| Formula | Case | Theory | Static dielectric constant in the c-plane, strain-clamped | low-frequency dielectric constant for E ∥ c, clamped cell |
|---|---|---|---|---|
| wurtzite AlN with 8.33% La on the cation sublattice | stress-free, Al44La4N48 SQS supercell, one configuration | PBEsol | 10.04 | 12.11 |